Calculated properties

Task: estimate the r2SCAN result for NaLiPdF<sub>6</sub> (space group P312, trigonal) (remark: doubtful).
Answer: electron effective mass m* 4.38 mₑ

Task: estimate the GLLB-SC result for ordered Ba<sub>0.5</sub>Sr<sub>0.5</sub>Te (space group R3m, rhombohedral).
Answer: electron effective mass m* 0.50 mₑ

Task: estimate the r2SCAN+D3(BJ) result for As<sub>4</sub>SO<sub>3</sub> (space group P1, triclinic).
Answer: electron effective mass m* 0.55 mₑ

Task: estimate the r2SCAN result for ordered Rb<sub>0.5</sub>K<sub>1.5</sub>Po (space group P-4m2, tetragonal).
Answer: electron effective mass m* 0.27 mₑ

Q: What does r2SCAN give for CsNa2Sb (space group R3m)?
A: The electron effective mass m* is 0.16 mₑ.

Q: What does rev-vdW-DF2+U give for Ca2FeO3 (space group Immm) (remark: not the ground state)?
A: The electron effective mass m* is 0.92 mₑ.

Task: estimate the SCAN+rVV10 result for Y2Pd2O5 (space group P42/m).
Answer: electron effective mass m* 1.50 mₑ

Task: estimate the PBEsol result for ordered PtI<sub>1.25</sub>Br<sub>0.75</sub> (space group P1, triclinic).
Answer: electron effective mass m* 0.51 mₑ